{"compound": "an extra Rh atom in amorphous HfAl2O5", "system": "charge +1, mean over cells' lowest sites", "method": "DFT (r2SCAN)", "remark": "a learned potential made the glass", "net atomic charge of Rh from Bader analysis [e]": 0.49, "net magnetic moment (spin) [μ_B]": 0.0}